Calculated properties

1. a-InGaZnO (In:Ga:Zn = 3:2:1), O atom (bonded to 2 In and 1 Ga; 3.05 Å from the defect) at an O vacancy (charge 0; the missing O was bonded to 3 In and 1 Ga; nearest metals Ga at 1.4 Å, In at 1.8 Å, In at 2.3 Å, In at 2.9 Å and Ga at 3.7 Å): r2SCAN meta-GGA (remark: such values missed their lab check; a learned potential made the glass; the structure isn't a minimum in HSE06) C_Q(¹⁷O) 4.46 MHz, EFG asymmetry parameter η 0.16